Crystal  Case  Method  Remark  Result
unsupported 5-cation-layer HfO2 (100) slab cleaved from the tetragonal P42/nmc phase  indexed on a 3.6 × 3.6 × 5.2 Å cell, bare  r2SCAN+rVV10  not checked against measurements; the k-mesh can miss a band edge  IP (average of both sides) 5.39 eV; average electron affinity (EA) of the top and bottom surfaces 1.69 eV; computed band gap E_g (counting any surface states) 3.70 eV
freestanding Hf0.5Zr0.5O2 membrane with (010) faces and 6 cation layers, derived from the monoclinic P21/c polymorph  Hf and Zr in alternate planes, with 2 × (O added as a peroxide) on each face per 27 Å² cell  one-shot HSE06 on r2SCAN+rVV10 orbitals and geometries  not checked against measurements; the k-mesh can miss a band edge  IP (average of both sides) 8.60 eV; average electron affinity (EA) of the top and bottom surfaces 3.60 eV; computed band gap E_g (counting any surface states) 5.01 eV
freestanding ZrO2 membrane with (110) faces and 8 cation layers, derived from the monoclinic P21/c polymorph  2×1 cell, bare  one-shot HSE06 on r2SCAN+rVV10 orbitals and geometries  this method missed its lab check; the k-mesh can miss a band edge  ionisation potential from the bulk valence band maximum averaged over the two faces 6.81 eV